DFT results

PbSiGe2 [I-42d]
functional: PBE
density of electronic states g(E) within roughly 0.4 eV on either side of the Fermi level: 0.101 states/eV per atom

ordered Ta0.5Nb0.5W [#10]
functional: PBEsol
density of electronic states g(E) within roughly 0.4 eV on either side of the Fermi level: 0.683 states/eV per atom
Voigt–Reuss–Hill shear modulus: 83.52 GPa
isotropic Young's modulus in the Voigt–Reuss–Hill (VRH) scheme: 226.1 GPa
Poisson's ratio (Hill): 0.353